Computed values

HSE run on HgCd2S3 (#186) finished: computed band gap Eg = 1.41 eV